Crystal & System & Functional & Surface energy [J/m²] \\
\hline
B2 RhSc & (110) facet, thickness t = 11.3 Å & r²SCAN & 1.74 \\